First-principles data

Crystal & Symmetry & System & Functional & Result \\
\hline
Pb2Sn2SeS2Te & Cm, monoclinic & - & r²SCAN & highest Γ-point phonon frequency of the simulation cell 194.3 1/cm; enthalpy of mixing ΔH_mix from the Cm end members Pb2Sn2S3Te and Pb2Sn2Se3Te -1.238 meV atom⁻¹ \\
TiRhCuGa & F-43m & - & LDA & atomic volume 13.3 Å³ per atom \\
WNi2 & Immm, orthorhombic & biaxial ε_∥ = +1%, (001) plane & PBEsol & atomic volume 12.2 Å³ per atom \\
VNbC & R3m, rhombohedral & - & HSE06 & atomic volume 12.4 Å³ per atom \\
SnVS3Se & P3m1, trigonal & - & HSE06 & calculated band gap 0.00 eV \\
VTa & Cmmm & - & WC & density of states within about 0.2 eV of the Fermi energy 1.663 states/eV per atom; ⟨v_F⟩ 3.999 10⁵ m/s \\
Ti4B2PSe & P-6m2, hexagonal & - & MACE-MPA-0 (machine-learned potential) & lowest ω_opt(Γ) (< 0 if imaginary) 119.7 1/cm \\
MgScTi & P4/nmm, tetragonal & - & LDA & calculated band gap 0.00 eV \\